orthorhombic Sr₂Hg in Pnma, No. 62
functional: r2SCAN
cell volume per atom: 38 Å³/atom

trigonal AlSi₄C₄N in P3m1, No. 156
functional: r2SCAN
cell volume per atom: 10 Å³/atom